First-principles data

Fd-3m Si(100) on Fm-3m Ar(100) by r2SCAN+rVV10 => work of separation (WoS) 0.104 J/m2, minimum distance across the interface d_min 3.66 Å, interface dipole 0.183 eV
MgTe(112̄0)/Tb₂O₂Te(102) interface, fit 2 by r2SCAN+rVV10 => work of separation (WoS) 0.626 J/m2, minimum distance across the interface d_min 1.95 Å, interface dipole 1.83 eV
TbZn(111)/TaO₂(100) interface by r2SCAN+rVV10 => work of separation (WoS) 1.89 J/m2, minimum distance across the interface d_min 1.98 Å, work function of TbZn minus that of TaO₂ -0.613 eV
P6/mmm ZrB2(10-11) on Ia-3 Y2O3(110) by r2SCAN+rVV10 (remark: this method failed a lab check: work of separation) => work of separation (WoS) 1.54 J/m2
ZnGeN₂(010)/Cu₂ZnSnS₄(100) interface, fit 2 by r2SCAN+rVV10 => work of separation (WoS) 1.03 J/m2, minimum distance across the interface d_min 1.77 Å, interface dipole -0.425 eV
CuGaS₂(110)/BaSnO₃(110) interface by r2SCAN+rVV10 => work of separation (WoS) 1.04 J/m2, minimum distance across the interface d_min 1.87 Å, interface dipole 0.770 eV
FeSn₂(110)/Ti₃AlC₂(0001) interface by r2SCAN+rVV10 => work of separation (WoS) 3.38 J/m2, minimum distance across the interface d_min 2.70 Å, work function of FeSn₂ minus that of Ti₃AlC₂ -0.325 eV
CoAl₂O₄(100)/LiF(100) interface by r2SCAN+rVV10 => work of separation (WoS) 0.778 J/m2, minimum distance across the interface d_min 1.76 Å, interface dipole 0.734 eV